First-principles data

Compound	Symmetry	Functional	Result
Cs2SnSe3	#12	r2SCAN+rVV10	hole effective mass along the b axis 0.87 m₀; mh* (16° from c) 3.4 m₀; hole effective mass mh* at 16° from the (100) normal 6.1 m₀
CuPaBO5	C2/c	r²SCAN	effective mass of holes in the [101] direction 3.2 m₀; hole effective mass along the b axis 3.9 m₀; m*h (2° off [10−1]) 13 m₀
PmRhTeO6	#163	r²SCAN	mh (∥ ab) 5.6 m₀; mh* (∥ c) 19 m₀
ThH2Se	#59	r²SCAN	mh* (∥ c) 0.33 m₀; hole effective mass along the b axis 0.56 m₀; effective mass of holes in the a direction 3.7 m₀